DFT results

GGA-PBE predicts that the (010) facet of orthorhombic ordered Hf0.5Zr0.5Si [Pmc21, #26] (10.5 Å film) (remark: doubtful: it includes the strain energy of another functional's geometry) has a surface formation energy of 2.29 J m⁻². GGA-PBE predicts that the (100) facet of tetragonal BaPtSi3 [I4mm, #107] (8.8 Å film) (remark: doubtful: it includes the strain energy of another functional's geometry) has a surface formation energy of 0.75 J m⁻². r²SCAN gives the (11-20) facet of rhombohedral ordered ZnS0.5Se0.5 [R3m, #160] (7.9 Å film) (remark: doubtful: it includes the strain energy of another functional's geometry) a surface formation energy of 0.45 J m⁻². LDA predicts that the (110) facet of cubic sodium hydride (NaH) [Fm-3m, #225] (6.8 Å film) has a surface formation energy of 0.59 J m⁻². SevenNet-l3i5 (machine-learned potential) predicts that the (110) facet of tetragonal lithium indium oxide (LiInO2) [I41/amd, #141] (6.1 Å film) has a surface formation energy of 1.25 J m⁻². r²SCAN predicts that the (001) facet of orthorhombic ZrTa2Si6 [C222, #21] (20.1 Å film) (remark: doubtful: it includes the strain energy of another functional's geometry) has a surface formation energy of 2.46 J m⁻². GGA-PBE predicts that the (110) facet of cubic LiNiAl2 [Fm-3m, #225] (8.3 Å film) has a surface formation energy of 1.16 J m⁻². GGA-PBE predicts that the (001) facet of monoclinic lanthanum tantalate [P21/c, #14] (11.5 Å film) (remark: doubtful: it includes the strain energy of another functional's geometry) has a surface formation energy of 0.82 J m⁻².